DFT results

With DFT (LDA), we obtain for InPd2 in Pnma, orthorhombic a density of electronic states g(E) within roughly 0.4 eV on either side of the Fermi level of 0.415 states/eV per atom.
Calculations on the VB3 (11-20) surface in R-3m, rhombohedral (film 5.8 angstroms in thickness) with DFT-HSE06 yield an electron work function of 4.9 eV.
With MS-PBEl, we obtain for Sn4Pt3 in C2/m, monoclinic a density of electronic states g(E) within roughly 0.2 eV on either side of the Fermi level of 0.310 states/eV per atom.
With DFT-PBEsol, we obtain for the In4Ir5Fe (110) surface in P4/mmm, tetragonal (film 8.5 angstroms in thickness) a surface formation energy of 1.7 J/m2.
With DFT-r2SCAN, we obtain for the (110) surface of Ru2Pt2NiAl5 in P4/mmm (8.6 Å film) an electron work function of 4.9 eV.
With DFT-r2SCAN, we obtain for the neutral H interstitial in InZnCu14 in P4/mmm, tetragonal (pure-element reservoirs, 32-atom supercell) a defect formation enthalpy ΔH_f of 0.4 eV.
Calculations on Pb4Li4YGdCa2 in C2/m, monoclinic with DFT-HSE06 yield a formation energy from the elements of -0.6 eV/atom.
With DFT-r2SCAN, we obtain for an Al-for-Zn substitution in ZnCuNiSr in R3m, rhombohedral (1 out of 8) an energy of substitution of -0.5 eV.
With OFR2, we obtain for a neutral Hg monovacancy (site 4 of 4) in Hg4MgSeTe4 in Imm2, orthorhombic (pure-element reservoirs, 30-atom supercell) (remark: doubtful: it includes the strain energy of another functional's geometry) a defect formation enthalpy ΔH_f of 2.0 eV.
Calculations on the (110) surface of Pd5Ge in C2/m (13.3 Å film) with DFT-HSE06 yield a density of electronic states g(E) within roughly 0.2 eV on either side of the Fermi level of 0.349 states/eV per atom.
Calculations on K substituting for Sr in SrZnSb2 in P4/nmm (1 in 8) with optB88-vdW (remark: doubtful: it includes the strain energy of another functional's geometry) yield an energy of substitution of 1.3 eV.
With DFT-PBEsol, we obtain for a neutral Ga interstitial in AgGa7 in Fm-3m (32-atom cell) (remark: doubtful: a reported test of magnetic order or of stability may not show what is said of it) a largest displacement of a host atom of 0.810 Å.
With DFT-r2SCAN, we obtain for the Co4Mn (110) surface in I4/m, tetragonal (film 7.7 angstroms in thickness) a calculated bandgap energy of 0.0 eV.
Calculations on YGe2TaO8 in I-4m2 with DFT (LDA) yield a conduction-band effective mass of 1.51 m₀.
With DFT (LDA), we obtain for the (001) surface plane of Ca2NF (calcium nitride fluoride) in Fd-3m, cubic (film 12.3 angstroms in thickness) (remark: doubtful: it includes the strain energy of another functional's geometry) a surface formation energy of 0.8 J/m2.
With DFT-r2SCAN, we obtain for an In-for-Mg substitution in SnPdMgLi in F-43m, cubic (doped with 25% indium) a lattice constant a of 6.497 Å, a ⟨d_NN⟩ (dopant site, 8-fold coordination) of 2.848 Å and a relative variation of the volume per atom of 1.902 %.
With r²SCAN+D3(BJ)-ATM+SOC, we obtain for Ga5Sc4Ca in P4/mmm, tetragonal a density of electronic states g(E) within roughly 0.2 eV on either side of the Fermi level of 0.446 states/eV per atom.
Calculations on Nb2W4Mo3 in P-3m1 with BLYP yield a density of electronic states g(E) within roughly 0.2 eV on either side of the Fermi level of 0.531 states/eV per atom.
With DFT-r2SCAN, we obtain for the (100) surface plane of HgS (mercuric sulfide) in Pmn21, orthorhombic (film 9.6 angstroms in thickness) a CBM depth below vacuum of 5.0 eV.
Calculations on a P-for-S substitution (site 3 of 3) in PtBa6S5 in C2/m, monoclinic (1 out of 15) with DFT-PBEsol yield a total magnetic moment per cell of 1 μB and a largest on-site spin moment of 0.612 μB.
Calculations on the Nb3Ti3Zr (100) surface in P21/m, monoclinic (film 13.3 angstroms in thickness) with DFT-PBEsol yield a surface formation energy of 2.2 J/m2.
With DFT-PBEsol, we obtain for the PdCoRh2Sc4 (10-10) surface in R-3m, rhombohedral (film 3.9 angstroms in thickness) a calculated bandgap energy of 0.0 eV.
Calculations on HfZrSi4 in P-1 with PET-OMAD-S (machine-learned potential) yield a polycrystalline transverse sound velocity of 3.759 km/s and a Debye characteristic temperature from elastic data of 489.9 K.
Calculations on the CuNi8Co4 (100) surface in C2/m, monoclinic (film 3.9 angstroms in thickness) with DFT-r2SCAN yield a surface formation energy of 2.6 J/m2.
Calculations on the Cr2Zr3N5 (100) surface in C2/m, monoclinic (film 8.8 angstroms in thickness) with HSE12s yield an electron work function of 4.3 eV.
Calculations on the Ga3ZnLa (001) surface in P21/m, monoclinic (film 11.4 angstroms in thickness) with DFT-HSE06 yield an electron work function of 4.5 eV.
Calculations on the (100) surface of SrMnSi in P4/nmm (3.9 Å film) with DFT (LDA) (remark: doubtful: it includes the strain energy of another functional's geometry) yield a surface formation energy of 1.3 J/m2.
With DFT-HSE06, we obtain for Ga3In2As3Sb2 in Cm, monoclinic a calculated bandgap energy of 0.4 eV.
With MACE-MPA-0 (machine-learned potential), we obtain for the ordered ZnS0.8Te0.2 (100) surface in I-4, tetragonal (film 17.4 angstroms in thickness) a surface formation energy of 0.7 J/m2.
Calculations on an Ag-for-Ti substitution in α2-trititanium aluminide (1 out of 18) with DFT-PBEsol (remark: doubtful) yield a total magnetic moment per cell of 0.216 μB and a largest on-site spin moment of 0.019 μB.
Calculations on ordered Ga0.6Al0.4As in I-4m2, tetragonal with DFT (LDA) yield a calculated min. direct gap of 0.816 eV. Experiment gives Ga0.6Al0.4As (alloy, F-43m) a band gap of 1.92 eV (film, 296 K, band-edge photoluminescence peak energy, composition by AES).
Calculations on the Co5V2Ta (100) surface in I4/mmm, tetragonal (film 3.6 angstroms in thickness) with DFT-PBEsol yield an average nearest-neighbor distance of 2.264 Å, a z_max − z_min of the slab's atomic positions of 2.092 Å and a closest atom–atom distance of 2.237 Å.